| Crystal | System | Method | Pd vacancy formation energy with RPA correction [eV] |
|---|---|---|---|
| Cu3Au-type Pd₃Pb | neutral palladium vacancy | r2SCAN with the RPA's correction | 1.39 |